Task: estimate the r2SCAN+D3(BJ) result for In3Se2S in P3m1.
Answer: hole conductivity effective mass (directional harmonic mean) 0.255 mₑ, GH 15.81 GPa, Hill Young's modulus EH 39.93 GPa, second-order elastic constant C11 74.74 GPa and second-order elastic constant C12 24.62 GPa

Q: What does DFT (r2SCAN) give for SrCaPb2Te4 in Imma (Imma order with 46% unlike pairs)?
A: The energy relative to the ordered P2/m structure is 0.067 meV/atom.